First-principles data

GdPaPt₂ [Pmmn] was studied in r2SCAN, where its mass density equals 14.80 g/cm^3, its formation energy ΔEcp relative to the most competing phases equals 163 meV/atom, its cohesive energy per atom equals 6.43 eV per atom and its DOS at the Fermi level equals 0.91 per eV per atom. FeH₈Sr [P4₂/nmc] (spin-unpolarized) was studied in PBE, where its mass density equals 3.04 g/cm^3 and its cohesive energy per atom equals 2.67 eV per atom. Cl₈Mn₃Na₂ [R3̄m] was studied in PBE, where its mass density equals 2.55 g/cm^3, its formation energy ΔEcp relative to the most competing phases equals 4 meV/atom and its cohesive energy per atom equals 3.29 eV per atom. AlCs₂KSb₂ [Ibam] was studied in PBE, where its mass density equals 3.72 g/cm^3, its formation energy ΔEcp relative to the most competing phases equals -44 meV/atom and its cohesive energy per atom equals 2.32 eV per atom. Within r2SCAN+rVV10, CsORb [R3m] is found to have a mass density of 4.41 g/cm^3, a formation energy ΔEcp relative to the most competing phases of 25 meV/atom and a cohesive energy per atom of 2.62 eV per atom. Within PBE, OsSi [Pm3̄m] is found to have a mass density of 14.00 g/cm^3, a formation energy ΔEcp relative to the most competing phases of 34 meV/atom, a cohesive energy per atom of 6.81 eV per atom and a DOS at the Fermi level of 0.15 per eV per atom. Experimentally, it has a density of 13.98 g/cm³ (CsCl type). SrHgSiS4 [Ama2] was studied in r2SCAN+rVV10, where its mass density equals 4.43 g/cm^3, its formation energy ΔEcp relative to the most competing phases equals -17 meV/atom and its cohesive energy per atom equals 4.00 eV per atom. Within r2SCAN+U, SrMnTc2O6 [R3] is found to have a mass density of 6.13 g/cm^3.